aqueous reaction H3PO4 + Al(OH)2(NHAlCl2(H2O))(H2O) → P(O)(OH)2(OAlCl2(H2O)) + Al(OH)2(NH2)(H2O), undissociated molecules at 1 mol/L in pure water, no explicit solvent | r²SCAN-D4/SMD//B3LYP-D4 (remark: checked against only a few measurements) | Gibbs energy of reaction at 25 °C: -57.5 kJ/mol
reaction of Si(OH)3(Si(SiH3)3) with H2O in water to yield Si(OH)4 and SiH(SiH3)3, undissociated molecules at 1 mol/L in pure water, no explicit solvent | r²SCAN-D4/SMD//B3LYP-D4 (remark: checked against only a few measurements) | Gibbs energy of reaction at 25 °C: -108.2 kJ/mol
reaction between HCl and Al(OH)2(NHAlF(OH)(H2O))(H2O) in water yielding Al(OH)2(NH2)(H2O) and AlFCl(OH)(H2O), undissociated molecules at 1 mol/L in pure water, no explicit solvent | LC-ωPBE-D3(BJ)/SMD//B3LYP-D4 (remark: checked against only a few measurements) | Gibbs energy of reaction at 25 °C: -64.7 kJ/mol
the aqueous reaction HF + In(OH)2(NHInCl2(H2O))(H2O) → In(OH)2(NH2)(H2O) + InFCl2(H2O), undissociated molecules at 1 mol/L in pure water, no explicit solvent | PBE0-D3(BJ)/SMD//B3LYP-D4 (remark: checked against only a few measurements; the continuum hydrates HF too weakly) | Gibbs energy of reaction at 25 °C: -17.4 kJ/mol
the aqueous reaction Si(OH)2(NH2)(NHSiH3) + H2O2 → SiH3(NH2) + Si(OH)2(NH2)(OOH), undissociated molecules at 1 mol/L in pure water, no explicit solvent | LC-ωPBE-D3(BJ)/SMD//B3LYP-D4 (remark: checked against only a few measurements) | Gibbs energy of reaction at 25 °C: -11.6 kJ/mol
reaction of Sn(OH)(CH3)2(OSn(OH)2(CH3)) with H2O2 in water to yield Sn(OH)(CH3)2(OOH) and Sn(OH)3(CH3), undissociated molecules at 1 mol/L in pure water, no explicit solvent | DLPNO-CCSD(T)/CBS//B3LYP-D4 plus ωB97M-V/SMD solvation (remark: checked against only a few measurements) | Gibbs energy of reaction at 25 °C: 4.2 kJ/mol
H3PO4 + Si(OH)2(CH2OH)(OSiH3) = Si(OH)2(CH2OH)(OP(O)(OH)2) + SiH3(OH) (aqueous, forward reaction), undissociated molecules at 1 mol/L in pure water, no explicit solvent | LC-ωPBE-D3(BJ)/SMD//B3LYP-D4 (remark: checked against only a few measurements) | Gibbs energy of reaction at 25 °C: -1.9 kJ/mol
the aqueous reaction H3PO4 + AlCl2(NH2)(H2O) → NH3 + P(O)(OH)2(OAlCl2(H2O)), undissociated molecules at 1 mol/L in pure water, no explicit solvent | r²SCAN-D4/SMD//B3LYP-D4 (remark: checked against only a few measurements) | Gibbs energy of reaction at 25 °C: 2.3 kJ/mol